chromium tetraphosphide (space group C2/c) was studied in r²SCANh, where its net magnetization equals 0.4 Bohr magnetons per atom. La5Ge3 (space group P63/mcm) was studied in r²SCANh, where its net magnetization equals 0.2 Bohr magnetons per atom. Within optB88-vdW, C15 HfCo2 (space group Fd-3m) is found to have a net magnetization of 0.2 Bohr magnetons per atom. IrSi3 (space group P63mc) was studied in revPBE+D3, where its net magnetization equals 0.0 Bohr magnetons per atom.